Task: estimate the r2SCAN molecular dynamics result for the recoil ejection of Al from the surface of F/Al(100) at a coverage of 12.6 atoms/nm² (kick along the outward normal to the Al atom, which has 6 Al-F and 2 Al-Al bonds to the surface and lies 1.16 Å below the highest atom, 1.27 nm² cell at 0 K, one trajectory after a recoil of 13.11 eV).
Answer: magnetisation integrated within the Al's atomic spheres at t = 62.16 fs 0.00 μ_B, magnetisation integrated within the Al's atomic spheres at t = 73.31 fs 0.00 μ_B, magnetisation integrated within the Al's atomic spheres at t = 89.49 fs 0.00 μ_B, magnetisation integrated within the Al's atomic spheres at t = 108.47 fs 0.08 μ_B and magnetisation integrated within the Al's atomic spheres at t = 131.36 fs 0.08 μ_B